Computed values

| Crystal | Symmetry | Case | experiment | Theory | Remark | Result |
|---|---|---|---|---|---|---|
| sodium copper iodide (Na3CuI4) | R-3m, #166 | at 0.5 GPa | - | DFT-PBE | - | length of lattice vector a 4.393 Å; unit-cell parameter c 44.11 Å; theoretical density 4.326 g/cm³; mean nearest-neighbor separation 3.099 Å; shortest center-to-vertex distance in the I coordination polyhedron 2.953 Å; longest I bond length in the first coordination shell 3.216 Å |
| tungsten molybdenum oxide (WMo3O12) | Pm, #6 | +2.4% uniaxial strain along [100] | - | rev-vdW-DF2 | - | length of lattice vector a 3.962 Å; unit-cell parameter b 3.708 Å; unit-cell parameter c 14.01 Å; theoretical density 5.356 g/cm³; mean nearest-neighbor separation 1.776 Å; shortest center-to-vertex distance in the W coordination polyhedron 1.712 Å |
| Hf2ZrSnS8 | P2/m | - | - | PBE+D3(BJ) | - | length of lattice vector a 6.303 Å; unit-cell parameter b 3.620 Å; unit-cell parameter c 11.54 Å; theoretical density 5.195 g/cm³; mean nearest-neighbor separation 2.547 Å; conventional-cell β 90.76 degrees |
| tantalum molybdenum rhenium sulfide (TaMo2ReS8) | Pmm2, #25 | -0.5% biaxial strain in the (010) plane | - | r2SCAN+D3(BJ) | - | length of lattice vector a 3.220 Å; unit-cell parameter b 11.97 Å; unit-cell parameter c 5.530 Å; theoretical density 6.352 g/cm³; mean nearest-neighbor separation 2.398 Å; shortest center-to-vertex distance in the S coordination polyhedron 2.378 Å |
| Pb2ZrHfO6 | P4mm | +1% biaxial strain in the (001) plane | - | DFT-PBE | - | length of lattice vector a 4.197 Å; unit-cell parameter c 8.452 Å; theoretical density 8.702 g/cm³; mean nearest-neighbor separation 2.163 Å; shortest center-to-vertex distance in the O coordination polyhedron 1.983 Å; longest O bond length in the first coordination shell 2.211 Å |
| Ge4SeTe3 | C2/m, #12 | at 8 GPa | - | DFT-r2SCAN | - | length of lattice vector a 13.27 Å; unit-cell parameter b 4.004 Å; unit-cell parameter c 6.926 Å; theoretical density 6.892 g/cm³; mean nearest-neighbor separation 2.791 Å; shortest center-to-vertex distance in the Se coordination polyhedron 2.752 Å |
| bismuth antimonide (BiSb) | P2/m, #10 | - | BiSb (R-3m): density 8.392 g/cm³ (284.15 K, specific gravity of Bi-Sb alloy) | DFT-PBEsol | - | length of lattice vector a 4.571 Å; unit-cell parameter b 13.27 Å; unit-cell parameter c 6.410 Å; theoretical density 8.491 g/cm³; mean nearest-neighbor separation 2.965 Å; conventional-cell β 93.52 degrees |
| ruthenium cobalt silicide (RuCoSi2) | P4/mmm, #123 | +1.5% biaxial strain in the (001) plane | - | DFT-PBEsol | - | length of lattice vector a 2.918 Å; unit-cell parameter c 5.474 Å; theoretical density 7.699 g/cm³; mean nearest-neighbor separation 2.453 Å; shortest center-to-vertex distance in the Ru coordination polyhedron 2.526 Å; longest Ru bond length in the first coordination shell 2.918 Å |
| neodymium cuprate (Nd2CuO4) | I4/mmm, #139 | - | a = 3.942, c = 12.12 Å (tetragonal), density 7.3 g/cm³ (tetragonal) | DFT-PBEsol | - | length of lattice vector a 3.892 Å; unit-cell parameter c 11.75 Å; theoretical density 7.765 g/cm³; mean nearest-neighbor separation 2.146 Å; shortest center-to-vertex distance in the Nd coordination polyhedron 2.297 Å; longest Nd bond length in the first coordination shell 2.595 Å |
| tantalum chromium silicide (Ta2CrSi6) | C222, #21 | - | - | DFT-PBEsol | - | length of lattice vector a 4.618 Å; unit-cell parameter b 8.166 Å; unit-cell parameter c 6.458 Å; theoretical density 7.940 g/cm³; mean nearest-neighbor separation 2.501 Å |
| CdZn2Te3 | P3m1 | - | - | DFT-PBE | - | length of lattice vector a 4.469 Å; unit-cell parameter c 11.01 Å; theoretical density 5.457 g/cm³; mean nearest-neighbor separation 2.705 Å |
| L12 Pt3Ga | Pm-3m, #221 | +1.5% uniaxial strain along [111] | unstrained Pt3Ga (L1_2, Pm-3m): a = 3.893 Å | DFT-PBEsol | - | length of lattice vector a 3.898 Å; theoretical density 18.37 g/cm³; mean nearest-neighbor separation 2.738 Å; shortest center-to-vertex distance in the Ga coordination polyhedron 2.738 Å; longest Ga bond length in the first coordination shell 2.774 Å; mean ε_trans -0.428 % |
| manganese gold nickel oxide (Mn4AuNi3O12) | Im-3, #204 | - | - | PBE+U | - | length of lattice vector a 7.382 Å |
| Zr2NO | R-3m | at 5 GPa | - | DFT-PBEsol | - | length of lattice vector a 3.195 Å; unit-cell parameter c 15.72 Å; theoretical density 7.613 g/cm³; mean nearest-neighbor separation 2.240 Å; shortest center-to-vertex distance in the O coordination polyhedron 2.311 Å; longest O bond length in the first coordination shell 2.311 Å |
| potassium lanthanum zirconium oxide (KLaZr2O6) | I-42m, #121 | +1.6% biaxial strain in the (001) plane | - | DFT-PBE | - | length of lattice vector a 5.872 Å; unit-cell parameter c 8.374 Å; theoretical density 5.250 g/cm³; mean nearest-neighbor separation 2.221 Å; shortest center-to-vertex distance in the Zr coordination polyhedron 2.093 Å; longest Zr bond length in the first coordination shell 2.141 Å |
| zinc metastannate (ZnSnO3) | Cm, #8 | - | - | DFT-PBEsol | doubtful | length of lattice vector a 12.83 Å; unit-cell parameter c 5.783 Å; mean nearest-neighbor separation 1.989 Å; shortest Sn nearest-neighbor distance 1.959 Å |
| erbium nickel boride (Er2Ni21B6) | Fm-3m, #225 | - | a = 10.64 Å (298 K) | DFT-PBE | - | length of lattice vector a 10.64 Å |
| InAlAsSb | Pm, #6 | - | - | DFT-PBE | - | length of lattice vector a 6.186 Å; unit-cell parameter b 4.371 Å; unit-cell parameter c 8.762 Å; theoretical density 4.745 g/cm³; mean nearest-neighbor separation 2.603 Å; conventional-cell β 90.05 degrees |
| Fe6GeO8 | Cc, #9 | - | - | PBE+U | - | length of lattice vector a 7.056 Å; unit-cell parameter b 12.21 Å; unit-cell parameter c 11.80 Å; conventional-cell β 90.10 degrees |
| magnesium tin oxide (MgSnO2) | P4/nmm, #129 | - | - | r2SCAN+rVV10 | - | length of lattice vector a 3.901 Å; unit-cell parameter c 8.931 Å; theoretical density 4.277 g/cm³; mean nearest-neighbor separation 2.103 Å |
| CaFCl | P4/nmm, #129 | -1.5% biaxial strain in the (001) plane | unstrained CaFCl (PbFCl type, P4/nmm): a = 3.9 Å | DFT (LDA) | - | length of lattice vector a 3.723 Å; unit-cell parameter c 6.765 Å; theoretical density 3.348 g/cm³; mean nearest-neighbor separation 2.473 Å; shortest center-to-vertex distance in the F coordination polyhedron 2.285 Å; longest F bond length in the first coordination shell 2.285 Å |
| NiSi2 | Fm-3m | at 8 GPa | NiSi2 (cubic, Fm-3m) at ambient pressure: a = 5.406 Å, density 4.89 g/cm³ | DFT-PBE | - | length of lattice vector a 5.364 Å; theoretical density 4.945 g/cm³; mean nearest-neighbor separation 2.322 Å; shortest center-to-vertex distance in the Ni coordination polyhedron 2.322 Å; longest Ni bond length in the first coordination shell 2.322 Å; (V − V0)/V0 -4.714 % |
| yttrium scandium nitride (Y2Sc3N5) | R-3m, #166 | - | - | DFT-PBEsol | - | length of lattice vector a 3.275 Å; unit-cell parameter c 40.09 Å; theoretical density 5.120 g/cm³; mean nearest-neighbor separation 2.306 Å |
| Sn3GeSi2N8 | Pm, #6 | - | - | DFT-PBE | - | length of lattice vector a 8.318 Å; unit-cell parameter b 3.204 Å; unit-cell parameter c 8.349 Å; theoretical density 5.120 g/cm³; mean nearest-neighbor separation 1.855 Å; conventional-cell β 119.5 degrees |